We ran rev-vdW-DF2 on ordered Mg0.75Zn0.25Se in P-43m and found that its volume is 26.3 Å³/atom.